Simulation summary

Ir2TiAl in I4/mmm by r²SCAN -> bulk modulus B0 251 GPa
Ti3As in P4_2/n by r²SCAN -> bulk modulus B0 139 GPa